a Ta4GaSiB4(010) slab (space group P2/c) was studied in r2SCAN meta-GGA, where its WF equals 4.5 eV.
a CsY3S4(0001) slab (space group R-3m) was studied in r2SCAN+rVV10, where its WF equals 2.0 eV.
a ScMnCo(121) slab (space group Imma) was studied in r2SCAN meta-GGA, where its WF equals 3.7 eV.
Within r2SCAN meta-GGA, the (110) surface of Cr3O5 (space group Cmcm) is found to have a WF of 4.9 eV.
Within r2SCAN meta-GGA, the (100) surface of HfZrC2 (space group I41/amd) is found to have a WF of 4.1 eV.
a zincblende ruthenium monocarbide(110) slab was studied in r2SCAN meta-GGA, where its WF equals 4.7 eV.
Within r2SCAN meta-GGA, a Ti3Ga(112) slab (space group I4/mmm) is found to have a WF of 4.2 eV.
The (112) surface of holmium digallide (HoGa2) (space group Imma) was studied in r2SCAN meta-GGA, where its WF equals 3.9 eV.
Within DFT (PBEsol), the (001) surface of PdPt4Au (space group C2/m) is found to have a WF of 5.1 eV.
a NiRhAs(111) slab (space group P4/nmm) (nonmagnetic calculation) was studied in r2SCAN+rVV10, where its WF equals 5.0 eV.
a Th2GeC(11-23) slab (space group R-3m) was studied in r2SCAN+rVV10, where its WF equals 2.6 eV.
Within r2SCAN meta-GGA, the (110) surface of ThRuC2 (space group P41) is found to have a WF of 3.1 eV.